Crystal, Space group, Method, Density of states within about 0.2 eV of the Fermi energy [states/eV per atom], avg. Fermi velocity vF [10⁵ m/s]
AuB, P-3m1, r²SCAN, 0.335, 8.656